First-principles data

[PBEsol] FeGa2Ti2 (P4/mbm, #127): V/N = 14.6 Å³/atom
[PBEsol+DMFT] Co2La2Mg (Cmmm, #65), -2.4% uniaxial strain along [001]: maximum long-time d-shell magnetic moment in the paramagnetic phase = 0.395 μ_B, largest instantaneous d-electron local moment = 1.474 μ_B, quasiparticle mass renormalisation = 1.453
[MVS] Ge5N8Sn (F-43m, #216), on the lattice of SnSi5N8: electron band mass = 0.38 m0
[r²SCAN] C5Si3TaV (P3m1, #156): V/N = 11.3 Å³/atom
[PBEsol] Co4CrGa3 (P4/mmm, #123): magnetization M = 0.43 Bohr magnetons per atom [measured: CoCr0.25Ga0.75 (alloy): saturation moment per atom = 0.35 μB (0 K, quenched, bulk magnetic measurements)]
[vdW-DF] post-perovskite MgO3Si: enthalpy of formation = -2.74 eV atom⁻¹ [measured: MgO3Si (enstatite, Pbca): formation enthalpy = -1548.9 kJ/mol, or -3.2107 eV/atom (298 K)]
[r2SCAN+D3(BJ)] Pt2Se3TaTe3 (Cm, #8), at 4 GPa: lattice constant a = 18.83 Å, b-axis lattice constant = 3.731 Å, unit-cell parameter c = 5.797 Å, ρ_calc = 9.714 g/cm^3, average distance from each atom to its closest neighbor = 2.554 Å, d_min(Ta–first shell) = 2.450 Å
[vdW-DF2] AlGaInTe4 (P-4, #81), P-4 order with 67% unlike pairs (remark: doubtful: it includes the strain energy of another functional's geometry): energy relative to the ordered I-4 structure = -16.66 meV per atom